Simulation summary

Within rVV10, SnWS2TeSe (space group P3m1) (remark: doubtful: the cell and its end members may not have kept one structure) is found to have an energy of mixing ΔE_mix (reference states: SnWS2Se2 and SnWS2Te2, both in space group P3m1) of 49.66 meV per atom.